Simulation summary

With LAK on r²SCAN geometries, we obtain for an O atom (bonded to 1 In, 2 Ga and 1 Zn at 1.88 to 2.11 Å) in amorphous oxide with a metal composition of In:Ga:Zn = 1:1:2 (defect-free, quenched sample 4) (remark: such values missed their lab check; a learned potential made the glass) an electric quadrupole coupling constant C_Q of the O-17 nucleus of 3.03 MHz.
With LAK on r²SCAN geometries, we obtain for an O atom (bonded to 1 In, 1 Ga and 1 Zn at 1.81 to 2.14 Å) in amorphous In-Ga-Zn oxide (In:Ga:Zn = 4:2:3) (defect-free, quenched sample 4) (remark: such values missed their lab check; a learned potential made the glass) an electric quadrupole coupling constant C_Q of the O-17 nucleus of 4.22 MHz.
With HSE06 on r²SCAN geometries, we obtain for an O atom (bonded to 1 In and 2 Ga; 3.45 Å from the defect) at interstitial H (charge -1; as H on metal; nearest metals Ga at 1.7 Å, Zn at 1.8 Å, Ga at 3.1 Å, In at 3.4 Å and In at 3.5 Å) in low-density amorphous InGaZnO4 (4.75 g/cm³) (remark: such values missed their lab check; a learned potential made the glass; usually not the lowest form at this charge) an electric quadrupole coupling constant C_Q of the O-17 nucleus of 4.88 MHz.
Calculations on an O atom (bonded to 3 Ga; 3.14 Å from the defect) at an O vacancy (charge 0; the missing O was bonded to 3 Ga; nearest metals Ga at 1.5 Å, Ga at 1.7 Å, Ga at 2.2 Å, Ga at 3.3 Å and Ga at 3.5 Å) in non-crystalline Ga2O3 with LAK on r²SCAN geometries (remark: such values missed their lab check; a learned potential made the glass) yield an electric quadrupole coupling constant C_Q of the O-17 nucleus of 5.71 MHz.